amorphous InGaZnO4 of low density (4.75 g/cm³), O atom (bonded to 1 In, 1 Ga and 1 Zn; 3.04 Å from the defect) at an O vacancy holding two H (charge 0; as two H on metals; the missing O was bonded to 2 In and 1 Zn; nearest metals In at 2.1 Å, In at 2.5 Å, Zn at 2.5 Å, Zn at 2.6 Å and Zn at 3.7 Å) by r²SCAN (remark: such values missed their lab check; a learned potential made the glass) => ¹⁷O quadrupole coupling C_Q (eQV_zz/h) 5.65 MHz, quadrupolar asymmetry 0.17
amorphous oxide of In and Zn in the atomic ratio 1:5, O atom (bonded to 3 In and 1 Zn; 2.66 Å from the defect) at an O vacancy holding two H (charge 0; as two H on metals; the missing O was bonded to 1 In and 3 Zn; nearest metals Zn at 2.0 Å, Zn at 2.1 Å, In at 2.4 Å, Zn at 2.6 Å and Zn at 2.6 Å) by r²SCAN (remark: such values missed their lab check; a learned potential made the glass) => ¹⁷O quadrupole coupling C_Q (eQV_zz/h) 2.91 MHz, quadrupolar asymmetry 0.47